Simulation summary

## PtSSe, Br substituting for Se in a sheet, 1 in 12
r2SCAN results
cell parameter a: 3.621 Å
geometric thickness (center to center of the outermost atoms): 2.887 Å
mean distance between the dopant and its 3 nearest neighbours: 2.676 Å
relative change in area per atom: 0.035 %

## Nb2Rh (I4/mcm), (100) surface, 6.2 Å film
r2SCAN results
surface energy per unit area: 2.5 J m⁻²

## cubic V4GaS8(001) (F-43m, cubic), slab thickness = 14.3 Å
WC results
vacuum work function: 5.2 eV

## Ti2TaNbC3 (R3m)
mBEEF results
average DOS within approximately ±0.4 eV of the Fermi level: 0.542 states/eV per atom

## VSiSb (P4/nmm), (100) surface, 3.5 Å film
HSE12s results
remark: doubtful: it includes the strain energy of another functional's geometry
surface energy per unit area: 1.0 J m⁻²

## monoclinic Rb2ZrCl4Br2 (C2/m, monoclinic), yttrium on the zirconium site, substituted fraction x = 1/4
r2SCAN+D3(BJ) results
substitution energy E_sub: 1.1 eV

## TiMo3, thin (010)-oriented layer, ≈9-Å-thick layer, film plane {110} in the underlying cubic frame, outermost Ti exchanged for Nb
HSE06 results
calculated band gap: 0.0 eV

## rhombohedral Al5PAsSb3(11-20) (R3m, rhombohedral), slab thickness = 4.2 Å
r2SCAN results
surface energy per unit area: 0.5 J m⁻²

## Zn2NI (Pnma), Te substituting for I, 1 in 8
HSE06 results
calculated max. energy gap near EF: 1.274 eV
calculated ε(lowest unoccupied) − ε(highest occupied): 1.274 eV
total magnetic moment per cell: 1 μ_B
maximum spin magnetic moment on a single atom: 0.437 μ_B

## hexagonal FeGa2Al6(10-10) (P-62m, hexagonal), slab thickness = 12.1 Å
PBEsol results
magnetic moment per atom: 0.1 μB per atom

## orthorhombic RbLi2F3 (Immm, orthorhombic)
HISS results
calculated band gap: 10.4 eV

## VSe2, two-dimensional structure
optPBE-vdW results
ionization potential: 5.6 eV

## tetragonal Fe2PdNi(100) (I4/mmm, tetragonal), slab thickness = 7.2 Å
HSE06 results
remark: doubtful: the cells may be in different spin or electronic states, so their differences needn't come from the stated change
vacuum work function: 4.3 eV

## monoclinic Cd5Hg7S12 (Pm, monoclinic)
Stillinger-Weber (force field) results
transverse acoustic velocity vT in polycrystalline form: 2.176 km/s
Debye temperature from elastic constants: 247.4 K

## tetragonal In2CuMnS4 (I-42m, tetragonal)
HSE06 results
average DOS within approximately ±0.4 eV of the Fermi level: 0.303 states/eV per atom
spin polarisation near the Fermi level: -37.82 %
maximum spin magnetic moment on a single atom: 4.382 μ_B

## triclinic La13Zn2 (P-1, triclinic), cadmium on the zinc site, substituted fraction x = 1/4
BLYP results
remark: doubtful: it includes the strain energy of another functional's geometry
substitution energy E_sub: 0.1 eV